Simulation summary

According to r2SCAN, Ge4 Ni1 Sr2 Zn3 (P$\bar{4}$m2) has a volume of 19.4 Å³/atom.
At the r2SCAN level, Nb2 S4 V1 (C2/m) shows an electrons per atom (filled shells, Nb 4d) of 4.1, a band centre from the Fermi level (filled shells, Nb 4d) of -3.16 eV, an electrons per atom (filled shells, V 3d) of 3.7, a band centre from the Fermi level (filled shells, V 3d) of -2.14 eV, an electrons per atom (filled shells, S 3p) of 4.5 and a band centre from the Fermi level (filled shells, S 3p) of -4.36 eV.
According to r2SCAN, HfNbB4 (P6/mmm) has an interband ε2 (0.5 eV) of 25, an interband ε2 (0.75 eV) of 22, an interband ε2 (1 eV) of 31, an interband ε2 (1.25 eV) of 28, an interband ε2 (1.5 eV) of 20 and an interband ε2 (2 eV) of 16.
At the r²SCAN+rVV10 shifted to the HSE06 gap level, Pt2Se3S (P-3m1) shows a refractive index at long wavelengths of 4.47, an electronic permittivity of 20.0, a refractive index at 589 nm of 4.55, a birefringence at long wavelengths of 0.410, a birefringence at 589 nm of 2.059 and an onset of direct absorption at 1 per μm of 0.93 eV.
At the r²SCAN+U level, AgPuF6 (P-31c) shows a volume of 18.3 Å³/atom.
At the r2SCAN level, Ag1 C1 Ca2 Ir1 (P4/mmm) shows a width of hyperbolic range of 0.00 eV and a mean interband ε2 from 800 to 2500 nm of 18.
According to r2SCAN, Mo1 Nb6 (C2/m) has a mean Bader charge (Nb) of 0.12 e and a mean Bader charge (Mo) of -0.69 e.
At the r2SCAN level, Bi1 Mg3 Pt1 (P2$_1$/m) shows a mean Bader charge (Mg) of 1.53 e, a mean Bader charge (Pt) of -2.47 e and a mean Bader charge (Bi) of -2.13 e.
At the r2SCAN level, CaBe2Ge2-type LaNi$_2$As$_2$ shows a plasma frequency of 3.61 eV, a rms Fermi velocity of 4.76 ×10⁵ m/s, a resistivity times mean free path of 18.9 ×10⁻¹⁶ Ω m², a lowest plasma frequency of 2.62 eV, a highest plasma frequency of 4.02 eV and a resistivity times mean free path along best axis of 15.0 ×10⁻¹⁶ Ω m².
According to r2SCAN, Ir1 Nb5 (Cmmm) has an electrons per atom (filled shells, Nb 4d) of 4.2, a band centre from the Fermi level (filled shells, Nb 4d) of -2.05 eV, an electrons per atom (filled shells, Ir 5d) of 7.8 and a band centre from the Fermi level (filled shells, Ir 5d) of -3.61 eV.
According to r2SCAN, Fe1 Pd12 Sb3 (P4/mmm) has a states at Fermi level with spin-orbit coupling of 0.45 per eV per atom.
According to r2SCAN, Pd3Cu3Au2 (Pmmm) has an interband ε2 (0.5 eV) of 43, an interband ε2 (0.75 eV) of 23, an interband ε2 (1 eV) of 23, an interband ε2 (1.25 eV) of 22, an interband ε2 (1.5 eV) of 20 and an interband ε2 (2 eV) of 15.
At the r²SCAN+rVV10 level, La3P2S (P-3m1) shows a shear modulus of 47.3 GPa, a Young's modulus of 119 GPa, a Poisson ratio of 0.25, a density of 5.26 g/cm³, a hydrostatic bulk modulus of 80.4 GPa and a universal anisotropy index of 0.95.
At the r²SCAN+rVV10 shifted to the HSE06 gap level, As2 Ga1 Rb2 (P2$_1$/c) shows a refractive index at long wavelengths of 2.50, an electronic permittivity of 6.26, a refractive index at 589 nm of 3.08, a birefringence at long wavelengths of 0.692, a birefringence at 589 nm of 1.491 and an onset of direct absorption at 1 per μm of 1.77 eV.
According to r2SCAN, Ag1 Ga4 Mg3 (Immm) has a nearest neighbours (Ag–Ga) of 2.62 Å and a nearest neighbours (Mg–Ga) of 2.82 Å.
At the HSE06 level, Al3 H2 K1 O12 Si3 (Cc) shows a calculated band gap of 6.70 eV.